Calculated properties

| Crystal | Space group | Case | Functional | Remark | Result |
|---|---|---|---|---|---|
| vacant Al site near the boundary between Al2O3 and Al0.25Ga0.75N(0001) | - | 0.8 Å deep in Al0.25Ga0.75N from interface 1, the Ga-polar (0001) face of Al0.25Ga0.75N in contact with Al2O3, coordinated by 3 N and 1 O | HSE06 | one site in one model; this method missed its lab check | isotropic HFCC (14N) of the atom with the largest spin population, charge state +1 29.5 MHz |
| amorphous Ga-Zn oxide (Ga:Zn = 1:5) | - | O atom (bonded to 2 Ga and 2 Zn; to 2 Ga and 1 Zn without the defect; 3.94 Å from the defect) at an O vacancy with one H 2.8 Å away (charge -1; as H on metal; the missing O was bonded to 1 Ga and 2 Zn; the metals nearest to the vacant site are Zn at 1.5 Å, Ga at 1.6 Å, Zn at 1.9 Å, Zn at 3.2 Å and Zn at 3.5 Å) | r²SCAN | not checked against measurements; a learned potential made the glass; metals trap two of the electrons, and in HSE06 such forms are almost never as stable as charge +1; without the cell's charged background, about 0.2 eV higher per unit of positive charge; with the core hole its sign may differ | initial-state O 1s binding energy relative to the average for oxygen in the defect-free film 0.20 eV; O 1s binding energy shift in the initial-state approximation, relative to the same atom without the defect 0.38 eV |
| hafnium zirconate | #7 | Sc(Hf)-Si(Hf), polar orthorhombic phase, Hf and Zr in alternate (001) planes, charge 0, spin 1/2, about C1 symmetry, nucleus: Zr with 7 O at 2.01 to 2.50 Å, 2.5 Å from the atom with the most spin | DD-PBE0 on HSE06 geometries | a lower, rearranged state exists | ⁹¹Zr quadrupole coupling constant CQ -63.1 MHz; spin density integrated over the atom's Voronoi cell -0.004 electrons |
| cubic yttrium sesquioxide | #206 | point defect Sb(Y), on Y bonded to 6 O at 2.28 Å on average, magnetization 0 μB per cell at charge +2 and 1 μB per cell at charge +1 | DD-r2SCAN | one charge is never the lowest (negative U) | offset ΔQ of the potential energy curve minima for charge states +2 and +1 2.41 amu^½ Å; peak atomic displacement for the +2/+1 charge-state pair 0.29 Å |
| wurtzite GaN | P63mc | Mn on Ga's site next to Sc on Ga's site, charge 0, spin 2, about Cs symmetry, nucleus: Mn with 4 N at 1.92 to 2.04 Å, part of the defect and with the most spin | PBEsol on HSE06 geometries | - | spin density integrated over the atom's Voronoi cell 3.515 electrons |
| CH3C(O)CHCCH2 adsorbed on Al/Cu-terminated η2-CuAl (001) (b < c < a axis convention) | - | - | rev-vdW-DF2 | this method missed its lab check on binding energies | ΔG_ads (harmonic approximation, 200 °C, 10 Pa) -1.76 eV; ΔG_ads (harmonic approximation, 300 °C, 10 Pa) -1.46 eV; ΔG_ads (harmonic approximation, 400 °C, 10 Pa) -1.15 eV |
| amorphous In-Zn oxide (In:Zn = 2:1) | - | O atom (bonded to 2 In and 2 Zn at 2.00 to 2.16 Å), defect-free, quenched sample 8 | LAK on r2SCAN geometries | such values missed their lab check; a learned potential made the glass | oxygen-17 quadrupolar coupling C_Q -3.25 MHz |
| V_O+H complex in a-InTiO with In:Ti = 5:1 | - | charge state 0, H bonded to two Ti atoms (1.85 and 1.96 Å), closest O 2.31 Å away from H | r²SCAN | a learned potential made the glass | QTAIM charge of H -0.58 e |
| layer of (100)-oriented o-Hf0.5Zr0.5O2 with an amorphous SiO2 underlayer | - | O atom (bonded to 1 Si at 1.64 Å, 1 Hf at 2.16 Å and 1 Zr at 2.20 Å; 3.1 Å from the defect's centre; 0.1 Å into the orthorhombic Hf0.5Zr0.5O2 from the interface) at an O vacancy with added 2 H (charge +2; at the interface) in a stack | PBEsol ΔSCF on HSE06 geometries | atoms' shifts narrowly missed their lab check; one small model of the interface; the alloy is an ordered stand-in | ΔEB(O 1s) relative to the mean defect-free o-Hf0.5Zr0.5O2 line 1.11 eV; ΔEIS(O 1s) relative to the mean line in defect-free o-Hf0.5Zr0.5O2 0.50 eV; O 1s ΔBE, final-state part (ref. mean line inside defect-free o-Hf0.5Zr0.5O2) 0.61 eV |
| Ga interstitial in a-La2Si2O7 | - | charge state +3, averaged over cells | DD-PBE0 on r2SCAN geometries | not checked against measurements; a learned potential made the glass; a lower path may be missing | Em (10 Å, from lowest-energy site) 3.40 eV |
| wurtzite GaN co-doped with Be (8.33% of cation sites) and Ge (8.33% of cation sites) | - | zero stress, one Ga40Be4Ge4N48 SQS supercell, best unconstrained minimum-energy path found for switching 48 f.u. | HSE06 on r2SCAN+rVV10 geometries | - | computed band gap (at the transition state) 2.98 eV |
| amorphous SiO2 with a surface F coverage of 4.1 nm⁻² | - | etch step (*O)2SiF2 + HF(g) + H2O(g) → (*O)SiF3 + *OH + H2O(g) (HF breaking the Si-O back bond, with H2O as the proton's relay; once the site has reacted with 1 HF), at the silicon atom that originally has 1.56 and 1.57 Å Si-F bonds and 1.60 and 1.60 Å Si-O bonds, losing the 1.60 Å bond, 1.45 nm² per cell | r2SCAN+rVV10 | one patch of a glass that a learned potential made; one site of one small amorphous model; the surface is metastable, as it has a lower form | zero-point energy correction to the co-adsorption energy of the two reactant molecules 0.18 eV; ZPE contribution to the overall reaction energy (reactants and products both separated) 0.10 eV |
| clean TiN(100) | - | surface Ti atom (bonded to H and 5 N, and to B of the adsorbate; 0.1 Å below the adsorbate-free surface's top heavy atom; one of 2 alike) beside intact adsorbed BH3, surface coverage 0.86 nm⁻² | r2SCAN on r2SCAN+rVV10 geometries | - | Bader charge on Ti in the ground state 1.82 e; q_Bader(Ti) with the core hole (hole charge included) 1.45 e |
| pristine (10-10) surface of wurtzite ZnO | - | ordered monolayer of the carboxylic acid C9H18O2 (R-COOH → RCOO* + H*, R = octyl, H* on a surface anion) | rev-vdW-DF2 | this kind of calculation missed its lab check | most stable coverage by energy per molecule (among 2.98, 3.98 and 4.47) 2.98 molecules/nm² |
| Y- and H-doped o-ZrO2 (Pca2₁), Y on 3.12% of cation sites and H on 1.56% of anion sites | - | at zero stress, single quasirandom Zr31YO63H supercell without domain walls, tensor axes: 1 long axis, 3 along P (P = 0 in fluorite) | HSE06 | not checked against measurements | stiffness coefficient C11 347 GPa; stiffness coefficient C22 398 GPa; stiffness coefficient C33 392 GPa; stiffness coefficient C23 130 GPa; stiffness coefficient C13 100 GPa; stiffness coefficient C12 134 GPa |
| otherwise hydrogen-covered silicon (110) face | - | gain peak (mostly the Si-H stretch of SiH bonded to three Si) in the infrared difference spectrum (after less before, reacting groups only, field normal to the surface, 20 cm-1 line width) of the step SiHCl3(g) → SiHCl2* + Cl* (at two bonded surface atoms (bare Ge and bare Ge)), 1.3 nm² per periodic cell | r2SCAN+rVV10 | the product may have lower forms | vibrational frequency in the harmonic approximation 2185 cm⁻¹ |
| zircon (ZrSiO4) | - | point defect As(i) | r²SCAN | the guest may have taken a host atom's site | nearest-neighbour distance dNN of As (neighbour: O), charge +3 1.75 Å |
| the gas-phase ligand exchange Sc(MeCp)3 + AlCl3 → Sc(MeCp)2Cl + Al(MeCp)Cl2 | - | - | transition-state theory with Eckart tunneling on ωB97M-V//ωB97X-D3(BJ) | not checked against measurements; in ωB97M-V at 300 °C it's limited by collisions, so only an upper bound; overstated, as the saddle lies below the reactants | log10 of the per-collision reaction probability at 100 °C in the high-pressure limit 0.0; log10 of the per-collision reaction probability at 200 °C in the high-pressure limit 0.0; log10 of the per-collision reaction probability at 300 °C in the high-pressure limit 0.0; log10 of the per-collision reaction probability at 400 °C in the high-pressure limit -0.4 |
| SiO2/Si3N4 | - | Si atom (bonded to 4 N at 1.69 to 2.03 Å; 2.9 Å from the defect's centre; 5.2 Å into the amorphous Si3N4 from the other interface) at an N vacancy (charge +1; 5.8 Å into the amorphous Si3N4 from the interface) in a stack | HSE06 ΔSCF | atoms' shifts narrowly missed their lab check; one small model of the interface; atoms move off their sites; a lower structure may be missing; the frozen core made Si's shifts 12% too large in test molecules | change in the same atom's Si 2p binding energy on introducing the defect 0.66 eV |
| the reaction SiH3OC(CH3)(CHC(CH3)(O))* → acac* + SiH3* on Ni/Si-terminated NiSi(010) (axes b < a < c) | - | acac: acetylacetonate | optB88-vdW//rev-vdW-DF2 | the same calculation in rev-vdW-DF2 missed its lab check; a lower, chelated state may have been missed | transition-state energy relative to the adsorbed reactant 0.60 eV |
| HfF4(-111) | - | reaction Hf(C2H5)2* + 2 F* → Hf vacancy + HfF2(C2H5)2(g) at a top Hf atom (originally bonded to 6 F), 1.78 nm² slab cell | RPBE//r2SCAN+rVV10 | not checked against measurements | E_des of the etch product 0.59 eV |
| formation of rearranged Mn(CF3)(CO)3⁺ from Mn(CF3)(CO)4 by electron impact in the gas phase (other products: CO + 2e⁻) | - | - | ωB97M-V//ωB97X-D3(BJ) | not checked against measurements; far from the other functionals; a ground state's spin is unsure | Eth (thermochemical, 0 K) 8.35 eV |
| bare Ir(111) surface | - | ordered monolayer of the alkyne C6H10 (R-C≡CH → RCC* + ½ H2, R = butyl), 5.24 molecules per square nanometre, with 1 in the computational cell | r2SCAN+rVV10 on rev-vdW-DF2 geometries | not checked against measurements | Φ_bare 5.64 eV |
| a-GaZnO (Ga:Zn = 1:1) | - | O atom (bonded to 1 Ga and 2 Zn at 1.81 to 1.95 Å), quenched structure 5, no defects | LAK on r2SCAN geometries | such values missed their lab check; a learned potential made the glass | oxygen-17 quadrupolar coupling C_Q 4.50 MHz |
| non-crystalline In–Ga–Zn oxide with [In]:[Ga]:[Zn] = 10:1:1 | - | In atom (bonded to 5 O at 2.06 to 2.17 Å), quenched structure 7, no defects | LAK on r2SCAN geometries | such values missed their lab check, which had only other elements; a learned potential made the glass | QCC C_Q for In-115 298 MHz |
| zinc-blende GaP | F-43m | Mg on Ga's site next to a vacancy of P, charge -3, spin 1/2, about Cs symmetry, nucleus: P with 4 Ga at 2.35 to 2.51 Å, 2.51 Å from the atom with the most spin, mean of 2 alike | DD-PBE0 on HSE06 geometries | the isotropic part lacks core polarization | isotropic component of the phosphorus-31 hyperfine tensor 237 MHz; anisotropic part of the ³¹P hyperfine tensor, (A∥ − a_iso)/2 22.2 MHz |
| Sr-substituted Pbca Hf0.5Zr0.5O2 (antipolar orthorhombic), Sr/(all cations) = 3.12%, compensating O vacancy site fraction = 1.56% | - | in-plane lattice fixed to the polar phase's (001) plane at 0% biaxial strain, most stable orientation of this phase, one Zr16Hf15SrO63 special quasirandom structure | HSE06 on r2SCAN+rVV10 geometries | not checked against measurements | computed band gap (counting any defect levels) 5.57 eV |
| inward migration of B at the ScSi(010) surface with Sc termination | - | c < a < b setting, B at 1.7 nm⁻², most stable surface site → most stable subsurface site ≤ 2.15 Å deep | r2SCAN+rVV10 + harmonic transition-state theory on rescaled rev-vdW-DF2 geometries and vibrations | not checked against measurements | lg(k/s⁻¹) at 200 °C 5.2; lg(k/s⁻¹) at 300 °C 6.4; lg(k/s⁻¹) at 400 °C 7.3 |
| Si3N4(0001) (β phase, OH: 6.0 nm⁻², NH: 6.0 nm⁻²) | - | C atom (in C12H33N4Zr; bonded to 2 H, N and C; C-N 1.45 Å, C-C 1.52 Å; one of 3 alike) of reacted Zr(NEtMe)4 (turned into C12H33N4Zr (with H from the slab, on O)), surface coverage 0.67 nm⁻² | r2SCAN ΔSCF on r2SCAN+rVV10 geometries | not checked against measurements; the surface is metastable, as it has a lower form; other products may be lower | ΔEB(C 1s) relative to gas-phase tetrakis(ethylmethylamino)zirconium (C bonded to 2 H, N and C) -0.17 eV; initial-state part of the C 1s shift (relative to C bonded to 2 H, N and C in gaseous Zr(NEtMe)4) 0.61 eV; final-state (screening) part of the C 1s shift (relative to C bonded to 2 H, N and C in gaseous Zr(NEtMe)4) -0.78 eV |
| aqueous-phase oxidation of Ga(OH)2(H2O)-SbH2 (a model cluster for GaSb) with H2O2 at the Ga-Sb bond | - | stepwise oxidation mechanism, 3 additional explicit waters, etchant concentration 1 mol/L | LC-ωPBE-D3(BJ)/SMD//B3LYP-D4 | this method missed its lab check; includes the metal's uptake of water; the metal may hold too few waters | Gibbs energy of the first transition state relative to the separated reactants (Ga-O forms, Ga-O breaks and 3 H transfers, 25 °C) 44.6 kJ/mol |
| the reaction Ru(acac)(CO)2* → Ru(CO)2* + acac* on Al/Ru-terminated RuAl(110) | - | acac: acetylacetonate | harmonic transition-state theory on r2SCAN+rVV10//rev-vdW-DF2 | the same calculation in rev-vdW-DF2 missed its lab check on barriers; DFT didn't follow the whole path; the slab's lower magnetic state isn't used | log10 of the forward rate constant in s⁻¹ at 200 °C 4.1; log10 of the forward rate constant in s⁻¹ at 300 °C 5.6; log10 of the forward rate constant in s⁻¹ at 400 °C 6.6; log10 of the backward rate constant in site⁻¹ s⁻¹ at 300 °C and unit coverages 2.2 |
| interstitial oxygen close to the interface between Al2O3 and GaN(0001) | - | depth 3.8 Å in a-Al2O3 from interface 1 (Ga-face GaN (0001) against Al2O3), coordinated by 2 Al and 1 O at q = 0, by 3 Al at q = -2 | HSE06 | one site in one model; this method missed its lab check | effective correlation energy U_eff at charge state -1 -0.66 eV |